Si dangling bond (Si₂O back-bonds) near the interface of SiO2 with Si0.75Ge0.25(001) strained to the Si lattice, 0.7 Å into the Si0.75Ge0.25 from interface 2, total charge +1, reaction: among the atoms of Si-H + H on an anion, a step that breaks O-H and forms H-H by r2SCAN + harmonic transition-state theory (remark: one path at one site in one model; a more direct path may be much lower; the H2 is bound to the site; only H's modes are counted; no tunnelling; the same calculation in HSE06 missed its lab check) => kinetic isotope effect on the forward rate, hydrogen over deuterium (at 125 °C) 2.4, kinetic isotope effect on the forward rate, hydrogen over deuterium (at 400 °C) 1.8
Si dangling bond back-bonded to three O atoms near the SiO2/Si(111) interface, 4.8 Å into the amorphous SiO2 from interface 2, total charge 0, reaction: Si• + H2 → Si-H + H by r2SCAN + harmonic transition-state theory (remark: one path at one site in one model; only H's modes are counted; no tunnelling; the same calculation in HSE06 missed its lab check) => kinetic isotope effect on the forward rate, hydrogen over deuterium (at 125 °C) 5.1, kinetic isotope effect on the forward rate, hydrogen over deuterium (at 400 °C) 3.0, kinetic isotope effect on the reverse rate, hydrogen over deuterium (at 125 °C) 2.1, kinetic isotope effect on the reverse rate, hydrogen over deuterium (at 400 °C) 1.8
regular C-C bond near the SiO2/4H-SiC interface (polar faces, model 4), 1.1 Å into the 4H-SiC from interface 1, the Si face, (0001), of 4H-SiC against SiO2, total charge 0, reaction: C-C + H2 → C-H + H-C by r2SCAN + harmonic transition-state theory (remark: one path at one site in one model; only H's modes are counted; no tunnelling; not checked against measurements) => kinetic isotope effect on the forward rate, hydrogen over deuterium (at 125 °C) 1.5, kinetic isotope effect on the forward rate, hydrogen over deuterium (at 400 °C) 1.6, kinetic isotope effect on the reverse rate, hydrogen over deuterium (at 125 °C) 5.9, kinetic isotope effect on the reverse rate, hydrogen over deuterium (at 400 °C) 2.7
O vacancy in the vicinity of the a-InGaZnO4/a-SiO2 interface (model no. 2), 5.4 Å into the amorphous SiO2 from interface 1, total charge 0, reaction: Si-Si + NH3 → Si-NH2 + H-Si by r2SCAN + harmonic transition-state theory (remark: one path at one site in one model; only H's modes are counted; no tunnelling; not checked against measurements) => kinetic isotope effect on the forward rate, hydrogen over deuterium (at 125 °C) 4.0, kinetic isotope effect on the forward rate, hydrogen over deuterium (at 400 °C) 2.4, kinetic isotope effect on the reverse rate, hydrogen over deuterium (at 125 °C) 2.1, kinetic isotope effect on the reverse rate, hydrogen over deuterium (at 400 °C) 1.7